Formula	Space group	System	Functional	Specific surface energy [J m-2]
Zr2W3Si	P4332	(211) surface	DFT (r2SCAN)	2.57
HfTa$_3$N$_6$(10$\bar{1}$)	P2$_1$/m, no. 11	-	DFT (r2SCAN)	1.47
YNiAl(21$\bar{3}$0)	P$\bar{6}$2m, no. 189	without spin polarization	DFT (r2SCAN)	1.53
Ti$_3$P(310)	P4$_2$/n, no. 86	-	DFT (r2SCAN)	2.15
Mn5B6	Cmmm	(131) surface	DFT (r2SCAN)	2.28
Er$_2$MgIr$_3$(102)	P4/mmm, no. 123	-	DFT (r2SCAN)	1.80
Zr$_8$Te(0001)	P$\bar{6}$m2, no. 187	-	DFT (r2SCAN)	1.07
NbW$_9$(100)	Cmmm, no. 65	-	DFT (r2SCAN)	3.32